DFT results

Crystal & Space group & Case & Theory & Remark & Result \\
\hline
ScGe & #63 & - & r²SCAN & - & net magnetization 0.00 μB per atom \\
SrPd$_{2}$Ga$_{3}$(10$\bar{1}$0) slab & #191 & - & r²SCAN & on the SrGa side of (10−10), with the saddle 0.57 eV below the gas & dissociative adsorption barrier of gas-phase H$_{2}$S (r2SCAN) 0.00 eV \\
Sr$_{3}$Cu$_{8}$Sn$_{4}$ & #186 & - & PBEsol & - & formation energy from the elements -0.28 eV atom⁻¹ \\
CaYBiSe$_{4}$ & #10 & - & r2SCAN+rVV10 & - & formation energy from the elements -1.58 eV atom⁻¹ \\
HfAs2 & Pnma & interstitial N & r²SCAN & in a cell of 24 atoms & binding energy for single-N insertion -1.52 eV; change in cell volume induced by one extra nitrogen atom 12.8 Å3 \\
Sr3CaO4 & Pm-3m & (100) surface & r²SCAN & - & surface energy per unit area 0.62 J/m^2 \\
HfZrO4 & P21 & - & HSE06 & - & calculated energy band gap 5.71 eV \\
ScAsO3 & R3m & - & HSEsol & - & calculated minimum direct band gap 5.77 eV; ρ 3.94 g/cc; signed distance to the hull of all other phases (positive above) 38 meV per atom \\
anhydrite III (CaSO$_{4}$) & #180 & - & r²SCAN & - & net magnetization 0.00 μB per atom \\
Sc$_{4}$TiN$_{5}$ & #12 & - & r²SCAN & - & elastic shear modulus 179 GPa; modulus of elasticity 426 GPa \\
Nb$_{8}$O$_{12}$F & #2 & non-spin-polarized & r²SCAN & - & calculated energy band gap 0.00 eV \\
ordered W$_{0.5}$Mo$_{0.5}$(021) slab & #65 & - & r²SCAN & - & surface energy per unit area 3.73 J/m^2 \\